Calculated properties

compound  space group  system  functional  result
CaAu3Zn3  P63/m  (0001) surface, 10.5 Å film  r²SCAN  surface formation energy 0.83 J/m^2
Ba3SeF3  R-3  Te substituting for Se, 1 in 4  TM  theoretical widest band gap in the vicinity of the Fermi level 1.852 eV; theoretical energy separation between the highest filled and lowest empty states 0.275 eV